ordered Zr0.5Ti0.5N in C2 by PBEsol -> a-axis lattice constant 10.77 Å, b-axis length 6.229 Å, lattice constant c 5.375 Å
Al5AgTi4 in P4/mmm, (110) slab, slab thickness = 4.0 Å by HSE06 -> density of states within about 0.2 eV of the Fermi energy 0.786 states/eV per atom
PdCaBaO3 in C2/c by r2SCAN -> avg. distance from Ba to its 7 NNs 2.669 Å, avg. distance from Ca to its 7 NNs 2.627 Å
ZrGaAl2 in P4/mmm, neutral Zr vacancy, 32-atom cell by TM -> density of states within about 0.4 eV of the Fermi energy 0.358 states/eV per atom
GaGe2Bi in I-42d, (110) surface, 4.2 Å film by HSE06 -> workfunction 4.33 eV
Bi4Ag3MgSr2 in C222, Na dopant on a Sr site, 1/6 substitution by PBEsol -> a-axis lattice constant 6.743 Å, b-axis length 6.693 Å, lattice constant c 12.36 Å, average distance from the dopant site to its 16 nearest neighbors 3.759 Å, ΔV/V (per-atom volumes) -0.525 %
SnMo3S6Se2 in P3m1, neutral Mo vacancy (site 3 of 3), 36-atom cell, chemical potentials of the pure elements by HSE06 (remark: doubtful: it includes the strain energy of another functional's geometry) -> ΔEf 6.37 eV
BaCu2InS4 in I-42m, Ga substituting for In, 1 in 4 by HSE06 -> ΔE_sub -0.38 eV
BeCd4Te5 in Cm, S substituting for Te (next to 1 Be), 1 in 15 by MACE-MPA-0 (machine-learned potential) -> ΔE_sub -0.36 eV
Ba3LaAg4 in P4/mmm, (110) surface, 11.1 Å film by r2SCAN -> surface energy 0.52 J m⁻²
HgCs2F5 in P4/mmm, neutral F vacancy (5-fold site), 32-atom simulation cell by r2SCAN -> mean radial shift ⟨Δr⟩ of the defect's first neighbours (negative if inward) 0.016 Å, maximum atomic displacement in the host lattice 0.202 Å
TiBaO3 in C2/m, (001) slab, slab thickness = 6.0 Å by r2SCAN -> IP 5.90 eV